A vacancy of Ge in zinc-blende SiGe [F-43m] (an ordered alloy, charge -2, spin 1, about D2d symmetry, nucleus: Si with 3 Ge at 2.43 to 2.50 Å, with the most spin, mean of 4 alike) was studied in r2SCAN on HSE06 geometries (remark: a lower, rearranged state exists; the state is in doubt; the isotropic part lacks core polarization), where its ²⁹Si isotropic hyperfine coupling constant equals -227 MHz and its silicon-29 dipolar hyperfine coupling constant (A∥ − A<sub>iso</sub>)/2 equals -8.90 MHz.
the reaction Mo((CH3)3CN)2(C2H5)Cl* + H* → Mo((CH3)3CN)2Cl* + C2H6* on Mo(110) was studied in RPBE//rev-vdW-DF2 (remark: this method puts whole depositions too far uphill; a bond is so stretched that an adsorbate may be little more than its pieces), where its reaction energy E<sub>rxn</sub>, non-interacting separate adsorbates equals 0.00 eV.
a free pair of neutral nitrogen and rhodium atoms (lowest electronic state found, relative to the separate atoms) was studied in scalar-relativistic Hartree-Fock (remark: not checked against measurements), where its potential energy of interaction with the atoms 0.45 Å apart equals 868.5 eV, its potential energy of interaction with the atoms 0.5 Å apart equals 646.7 eV, its potential energy of interaction with the atoms 0.6 Å apart equals 358.7 eV, its potential energy of interaction with the atoms 0.7 Å apart equals 194.9 eV, its potential energy of interaction with the atoms 0.8 Å apart equals 106.5 eV and its potential energy of interaction with the atoms 0.9 Å apart equals 58.93 eV.
dissociative ionization of gas-phase VO(OH)<sub>3</sub> by electron impact to give V(OH)<sub>3</sub>⁺ + O + 2e⁻ was studied in PBE0-D3(BJ)//ωB97X-D3(BJ) (remark: not checked against measurements), where its thermodynamic threshold (T = 0 K) equals 13.42 eV.